Simulation summary

Crystal	Space group	Functional	Result
orthorhombic TiV2C	Cmcm	LAK	density of states within about 0.2 eV of the Fermi energy 0.617 states/eV per atom
NbTiZnIn	P4mm	TPSS	V/N 17.2 A^3/atom
rhombohedral YCu2Al	R-3m	PBEsol	density of states within about 0.2 eV of the Fermi energy 0.403 states/eV per atom; average Fermi velocity 6.036 10⁵ m/s; GH 39.63 GPa; isotropic Young's modulus in the Voigt–Reuss–Hill (VRH) scheme 102.0 GPa; elastic stiffness c11 189.9 GPa; elastic stiffness c12 65.42 GPa
tetragonal TiTaNiAu	P4mm	PBEsol	lowest optical-branch frequency at the BZ center (negative for an imaginary mode) 110.7 cm-1; e-ph resistivity at 300 K (I ∥ ab) 11.99 μΩ·cm; phonon-limited electrical resistivity ρc at 300 K 22.21 μΩ·cm; electron-phonon coupling constant λ 0.232; electronic MFP λe (T = 300 K) 9.144 nm